Simulation summary

| Compound | Case | Method | Remark | Insertion energy of the intact molecule from the gas phase to a site beside the bond in the empty glass [eV] |
|---|---|---|---|---|
| a-Si:H with C_H = 10 at.% (simulation cell: H₁₂Si₁₀₈) | reaction Si-H + HCl → Si-Cl + H2 of one molecule with one Si-H bond, d(Si–H) = 1.49 Å, site selected for a low-lying TS, Si attacked (Si–H 1.49 Å, Si–Si 2.40, 2.44, 2.47 Å), H leaving (bonded to 1 Si) | r2SCAN on r2SCAN+rVV10 geometries | not checked against measurements; a learned potential made the glass; some cells of the glass have a lower form | -0.14 |